CCSD(T)//PBE0-D3(BJ) run on gas-phase reaction MoOCl2 → MoCl2 + O (remark: not checked against measurements) finished: ΔH_r(T = 298 K) = 651.7 kJ/mol